crystal  space group  system  functional  remark  result
ferroelectric orthorhombic hafnium(IV) oxide  -  Ta-on-Hf substitution next to an Y-on-Hf substitution, charge -1, spin 1/2, about C1 symmetry, nucleus: Y with 7 O at 2.19 to 2.35 Å, part of the defect, 3.7 Å from the atom with the most spin  PBEsol on HSE06 geometries  the electron may be partly the host's own  net spin on the atom (in its Voronoi cell) 0.001 electrons
beta-gallium sesquioxide  C2/m  Li-on-Ga substitution next to Li at an interstitial site, charge 0, spin 1/2, on the Ga site with 4 O at a mean 1.84 Å, about C1 symmetry, nucleus: Ga with 4 O at 1.82 to 1.87 Å, 3.26 Å from the atom with the most spin  DFT-HSE06  a lower, rearranged state exists  net spin on the atom (in its Voronoi cell) -0.002 electrons; net s spin on the atom (in its PAW sphere) -0.001 electrons; net p spin on the atom (in its PAW sphere) -0.002 electrons; net d spin on the atom (in its PAW sphere) 0.001 electrons
4H-carborundum  -  Ir at an interstitial site, 4H polytype, charge 0, spin 1/2, about C1 symmetry, nucleus: Ir with 3 C at 1.93 to 2.15 Å and 5 Si at 2.14 to 2.60 Å, part of the defect, 1.93 Å from the atom with the most spin  r2SCAN on HSE06 geometries  -  net spin on the atom (in its Voronoi cell) 0.238 electrons
sapphire (aluminum(III) oxide)  -  Ge-on-Al substitution next to an Y-on-Al substitution, charge 0, spin 1/2, about C3 symmetry, nucleus: Y with 6 O at 2.07 to 2.27 Å, part of the defect, 2.98 Å from the atom with the most spin  DD-PBE0 on HSE06 geometries  this charge is never the stable one  net spin on the atom (in its Voronoi cell) -0.002 electrons
zinc-blende gallium monoarsenide  -  Au-on-Ga substitution, charge +1, spin 3/2, about C3v symmetry, nucleus: As with 3 Ga at 2.45 to 2.46 Å and 1 Au at 2.52 Å, 2.52 Å from the atom with the most spin, mean of 3 alike  r2SCAN on HSE06 geometries  the ground state is unsure  net spin on the atom (in its Voronoi cell) 0.253 electrons
zinc-blende indium monophosphide  F-43m  P antisite on the In site next to an In vacancy, charge 0, spin 1/2, about Cs symmetry, nucleus: In with 4 P at 2.55 to 2.57 Å, 2.55 Å from the atom with the most spin  DFT-HSE06  a lower, rearranged state exists  net spin on the atom (in its Voronoi cell) 0.002 electrons; net s spin on the atom (in its PAW sphere) -0.004 electrons; net p spin on the atom (in its PAW sphere) -0.007 electrons; net d spin on the atom (in its PAW sphere) 0.009 electrons
2H-aluminium nitride  -  O-on-N substitution next to a Zr-on-Al substitution, charge +1, spin 1/2, about Cs symmetry, nucleus: Zr with 4 N at 2.04 to 2.69 Å and 1 O at 2.20 Å, part of the defect and with the most spin  PBEsol on HSE06 geometries  -  net spin on the atom (in its Voronoi cell) 0.576 electrons
alpha-quartz germanium(IV) oxide  P3<sub>1</sub>21  Al-on-Ge substitution next to a Hf-on-Ge substitution, charge 0, spin 1/2, about C1 symmetry, nucleus: Ge with 4 O at 1.73 to 1.75 Å, 3.62 Å from the atom with the most spin  PBEsol on HSE06 geometries  HSE06, which gave the structure, may spread the hole too far  net spin on the atom (in its Voronoi cell) -0.002 electrons
BN  F-43m  Mg on B's site next to Mg on B's site, charge -1, spin 1/2, about C2v symmetry, nucleus: N with 2 B at 1.46 Å and 2 Mg at 1.86 Å, with the most spin  r2SCAN on HSE06 geometries  -  net spin on the atom (in its Voronoi cell) 0.469 electrons
cubic Y2O3  Ia-3  F on O's site next to interstitial H, charge -1, spin 1/2, about C1 symmetry, nucleus: Y with 6 O at 2.25 to 2.37 Å, 3.74 Å from the atom with the most spin  r2SCAN on HSE06 geometries  -  net spin on the atom (in its Voronoi cell) 0.126 electrons
wurtzite gallium mononitride  -  Cd-on-Ga substitution next to a Cd-on-Ga substitution, charge +1, spin 3/2, about C1 symmetry, nucleus: Cd with 4 N at 2.11 to 2.19 Å, part of the defect, 2.14 Å from the atom with the most spin  r2SCAN on HSE06 geometries  -  net spin on the atom (in its Voronoi cell) 0.061 electrons
zinc-blende SiGe  F-43m  interstitial Mn, an ordered alloy, charge 0, spin 3/2, about C3v symmetry, nucleus: Si with 4 Ge at 2.40 Å, 4.59 Å from the atom with the most spin, mean of 6 alike  PBEsol on HSE06 geometries  the ground state is unsure  net spin on the atom (in its Voronoi cell) 0.002 electrons